First-principles data

With r2SCAN-D4//ωB97X-D3(BJ), we obtain for the gas-phase protolysis GeCl4 + HBr → GeBrCl3 + HCl (remark: the same calculation in ωB97M-V missed its lab check on activation energies) an activation enthalpy at 298 K relative to the separated reactants on the singlet surface of 112.0 kJ/mol.
With r2SCAN-D4//ωB97X-D3(BJ), we obtain for the gas-phase conversion of SiH2ClNH2 to SiH2(NH2)2 via protonolysis by NH3 with release of HCl (remark: the same calculation in ωB97M-V missed its lab check on activation energies; the saddle lies below the separated products) an activation enthalpy at 298 K relative to the separated reactants on the singlet surface of 27.1 kJ/mol.